Simulation summary

Within revPBE, the (10-10) surface of Mg5In in P-62m (9.6 Å film) (remark: doubtful) is found to have a density of states within about 0.2 eV of the Fermi level of 0.490 states/eV per atom. Within PBEsol, the (101̄0) facet of hexagonal close-packed magnesium metal (16.5 Å film) is found to have a density of states within about 0.2 eV of the Fermi level of 0.490 states/eV per atom. The (001) surface of CrB-type SrSi in Cmcm (8.1 Å film) was studied in PBEsol, where its density of states within about 0.2 eV of the Fermi level equals 0.655 states/eV per atom. TiAl₄ intermetallic in C2/m was studied in WC, where its density of states within about 0.2 eV of the Fermi level equals 0.499 states/eV per atom. Ba2TiMnSb4 in I-4m2 was studied in PBEsol (remark: doubtful), where its density of states within about 0.2 eV of the Fermi level equals 0.514 states/eV per atom, its spin polarisation near the Fermi level equals -81.61 % and its largest spin moment on one atom equals 3.820 μB. A nanosheet of niobium disulphide (NbS₂) in P6₃/mmc (2 layers) was studied in PBEsol, where its density of states within about 0.2 eV of the Fermi level equals 0.821 states/eV per atom. the niobium tin sulfide NbSnS₄ in P2/m was studied in optB88-vdW, where its density of states within about 0.2 eV of the Fermi level equals 0.449 states/eV per atom, its shear modulus (Hill average) equals 23.53 GPa and its Young's modulus (Hill average) equals 58.57 GPa. The (110) facet of titanium niobium carbide TiNbC₂ in P4/mmm (6.6 Å film) was studied in PBEsol, where its density of states within about 0.2 eV of the Fermi level equals 0.239 states/eV per atom. The (100) facet of dysprosium cobalt silicide DyCoSi in Pnma (3.5 Å film) was studied in PBE, where its density of states within about 0.2 eV of the Fermi level equals 2.378 states/eV per atom, its spin polarisation near the Fermi level equals -89.25 % and its largest spin moment on one atom equals 4.511 μB. Within PBE, the (100) facet of lithium gold nickel oxide Li₂AuNiO₄ in I4̄m2 (8.6 Å film) (remark: doubtful) is found to have a density of states within about 0.2 eV of the Fermi level of 0.366 states/eV per atom. The (010) facet of orthorhombic platinum silicide (5.5 Å film) was studied in r2SCAN+rVV10, where its density of states within about 0.2 eV of the Fermi level equals 0.368 states/eV per atom. Within PBE, the (010) facet of Ta₃Ti intermetallic in Cmmm (7.0 Å film) is found to have a density of states within about 0.2 eV of the Fermi level of 1.603 states/eV per atom. The (10-10) surface of AuCuSn2 in P-3m1 (3.7 Å film) was studied in PBEsol (remark: doubtful), where its density of states within about 0.2 eV of the Fermi level equals 0.543 states/eV per atom. Within PBE, the (010) facet of Pt₆STe₅ in Cm (11.7 Å film) is found to have a density of states within about 0.2 eV of the Fermi level of 0.360 states/eV per atom. Within r²SCAN, the (111) facet of L12 PtNi₃ in Pm3̄m (8.4 Å film) is found to have a density of states within about 0.2 eV of the Fermi level of 0.946 states/eV per atom, a spin polarisation near the Fermi level of -74.71 % and a largest spin moment on one atom of 0.970 μB. A (0001) thin film of aluminum (Al) (about 12 Å thick) was studied in WC (remark: doubtful), where its density of states within about 0.2 eV of the Fermi level equals 0.438 states/eV per atom. A (0001) thin film of ruthenium metal (Ru) (about 9 Å thick) was studied in PBEsol+SOC, where its density of states within about 0.2 eV of the Fermi level equals 1.269 states/eV per atom. LiAg in I41/amd was studied in PBEsol+D3, where its density of states within about 0.2 eV of the Fermi level equals 0.333 states/eV per atom and its mean Fermi velocity equals 8.510 10⁵ m/s. The (010) surface of NbMnP in Pnma (7.2 Å film) was studied in r²SCAN, where its density of states within about 0.2 eV of the Fermi level equals 0.656 states/eV per atom, its spin polarisation near the Fermi level equals -7.22 % and its largest spin moment on one atom equals 3.647 μB. Within r²SCAN, the (0001) facet of elemental silver (Ag) in R3̄m (21.3 Å film) is found to have a density of states within about 0.2 eV of the Fermi level of 0.281 states/eV per atom. Within PBEsol, the (101) facet of tetragonal tungsten disilicide (12.0 Å film) is found to have a density of states within about 0.2 eV of the Fermi level of 0.438 states/eV per atom. The (001) facet of rock salt germanium carbide (19.5 Å film) was studied in PBEsol, where its density of states within about 0.2 eV of the Fermi level equals 0.385 states/eV per atom. The (101̄0) facet of Sc₂CO in R3̄m (4.6 Å film) was studied in PBEsol, where its density of states within about 0.2 eV of the Fermi level equals 0.461 states/eV per atom. The (010) facet of Co₂AgCu intermetallic in Cm (5.2 Å film) was studied in PBEsol, where its density of states within about 0.2 eV of the Fermi level equals 1.014 states/eV per atom, its spin polarisation near the Fermi level equals -67.11 % and its largest spin moment on one atom equals 1.809 μB.